Simulation summary

Compound; Symmetry; System; Method; Result
CN3Ti4; Cmmm; -; DFT (LDA); density of states within about 0.2 eV of the Fermi energy 0.369 states/eV per atom
ThAl intermetallic; Cmcm; +3.6% uniaxial deformation along [100]; DFT-PBEsol; "density of states within about 0.2 eV of the Fermi energy 0.990 states/eV per atom; mean Fermi velocity ⟨v_F⟩ 3.567 10⁵ m/s; energy relative to the unstrained structure 5.736 meV atom⁻¹; σ (uniaxial, tension positive) 2.177 GPa"